r2SCAN predicts that Si4B4O7N4H2 (P-1) has a modulus of rigidity of 29 GPa and an E-modulus of 71 GPa. r2SCAN predicts that cubic Sr(IO3)2 (Pa-3, No. 205) has a D_calc of 3.73 g/cm3, a ΔE vs. competing phases of 67 meV/atom and a cohesive energy (E_coh) of 3.44 eV atom⁻¹. In the lab, Sr(IO3)2 (P-1) shows a density of 5.045 g/cm³ (288 K).